DFT results

## KTlIn6Ga4O16 in P2/m, No. 10
r2SCAN results
net moment: 0.00 μB per atom

## Sr2Ir6TlGe2Si2As2 in I4/mmm
r2SCAN results
net moment: 0.00 μB per atom

## Mn3Ni8Ga5 in Pm-3m, No. 221
r2SCAN results
net moment: 0.87 μB per atom

## VGaAl2 in I4/mmm, No. 139
r2SCAN+rVV10 results
net moment: 0.00 μB per atom

## BaNb2O6 in Pbcn, No. 60
HSE06 results
net moment: 0.00 μB per atom

## Co2GaSnGe in P3m1
r2SCAN results
net moment: 0.00 μB per atom

## RuRh2Si4 in I4_122, No. 98
r2SCAN results
net moment: 0.00 μB per atom

## Pb2SF2 in I4/mmm, No. 139
r2SCAN+rVV10 results
net moment: 0.00 μB per atom

## Re3TcC2 in P63/mmc
r2SCAN results
net moment: 0.00 μB per atom

## NbTe2 in Cmcm, No. 63
optB86b-vdW results
net moment: 0.00 μB per atom

## Li7Be4Mo9Si14N36 in Cm
r2SCAN+rVV10 results
net moment: 0.00 μB per atom

## spinel Ni2GeO4
r2SCAN+U results
net moment: 0.00 μB per atom

## BaAg2SiTe4 in I-42m
r2SCAN+rVV10 results
net moment: 0.00 μB per atom

## PbS in R-3m, No. 166
rev-vdW-DF2 results
net moment: 0.00 μB per atom

## Y2ZnF8 in I-4, No. 82
r2SCAN results
net moment: 0.00 μB per atom

## TbBiTe in P4/nmm, No. 129
r2SCAN+rVV10 results
remark: 4f moments left out
net moment: 0.00 μB per atom

## Sc3Mn18Sn19 in C2/m, No. 12
r2SCAN results
net moment: 0.00 μB per atom

## CaLaPd2 in Pmc2_1, No. 26
r2SCAN results
net moment: 0.00 μB per atom

## CsCdScSe3 in Cmcm, No. 63
r2SCAN results
net moment: 0.00 μB per atom

## La3SbN in Pnma, No. 62
r2SCAN results
remark: the magnetic order is undecided
net moment: 0.10 μB per atom

## Ti21N23 in P4/mmm, No. 123
r2SCAN results
net moment: 0.00 μB per atom

## Ti4Co7Si4 in P4_2/nmc, No. 137
r2SCAN results
net moment: 0.33 μB per atom

## Sc4Hf4SnC6 in P2/m
r2SCAN results
net moment: 0.00 μB per atom

## SnGe7 in P-43m
r2SCAN results
net moment: 0.00 μB per atom